First-principles data

compound; method; remark; result
surface dissociation step CH3OH* + * → CH2OH* + H* on Co/Si-terminated CoSi2(110); rev-vdW-DF2; this method missed its lab check; "activation barrier from the adsorbed reactant 1.14 eV; energy of the transition state relative to the gas-phase reactant 0.47 eV"
H–N bond scission of NH* to H* + N* over the Al termination of Al3Ti(110); rev-vdW-DF2; this method missed its lab check; activation barrier from the adsorbed reactant 1.30 eV
dissociation step *Al(CH3)Cl → *AlCl + *CH3 on the (111) facet of Al3Sc terminated by both Al and Sc; rev-vdW-DF2; this method missed its lab check; activation barrier from the adsorbed reactant 1.13 eV
cyclo[C(CH2CH3)(SiCl3)CHCHCHCH]_ads → cyclo[C(CH2CH3)(SiCl2)CHCHCHCH]_ads + Cl_ads at the Ni/Si-terminated NiSi(111) surface; rev-vdW-DF2; this method missed its lab check; "activation barrier from the adsorbed reactant 1.28 eV; energy of the transition state relative to the gas-phase reactant -0.50 eV"
elementary step SiHF2* + * → SiF2* + H* on Ir(111); RPBE//rev-vdW-DF2; the saddle is mainly another motion than the bond's breaking; activation barrier from the adsorbed reactant 0.06 eV
surface dissociation step HfBr3* + * → HfBr2* + Br* on Hf/N-terminated HfN(100); RPBE//rev-vdW-DF2; the program warned about an electronic state; activation barrier from the adsorbed reactant 0.29 eV
the reaction MoCp(CO)* → Mo(Cp)* + CO* on Mo(321); optB88-vdW//rev-vdW-DF2; "the same calculation in rev-vdW-DF2 missed its lab check; the barrier may be far too high, as the path may not begin at the reactant's lowest pose"; activation barrier from the adsorbed reactant 0.95 eV
the reaction Al(EtCp)I* → Al(EtCp)* + I* on Al/Co-terminated CoAl(110); r2SCAN+rVV10//rev-vdW-DF2; "the same calculation in rev-vdW-DF2 missed its lab check; an earlier saddle may be higher; the slab's lower magnetic state isn't used"; activation barrier from the adsorbed reactant 0.62 eV